DFT results

r2SCAN+rVV10 with HSE06 band edges run on LiTaO3(10−10) (lithium niobate structure) covered by Cu(111) finished: n-type SBH = 1.45 eV
r2SCAN+rVV10 run on hexagonal NbN(10-10)/Ti5Si4(001) stack finished: interface separation energy = 3.30 J m-2, shortest distance across the interface = 1.72 Å, contact potential across the interface = 1.43 eV
r2SCAN+rVV10 run on Fm-3m MgO(100) on P42/mnm IrO2(110) (remark: this method missed its lab check) finished: film material's bulk k-value (static, out-of-plane) = 9.38, bulk high-frequency dielectric constant of the film material along the film normal = 3.01
r2SCAN+rVV10 run on Nb2Se3(10-1)/RuP2(010) stack finished: shortest distance across the interface = 2.35 Å, interface dipole = -0.34 eV